Computed values

Compound; Space group; Theory; Calculated electronic band gap [eV]
Mg4Zn3CdS8; C2; r²SCAN+rVV10; 3.08
Sc3Pd2Sn4; P-6; HISS+SOC; 0.00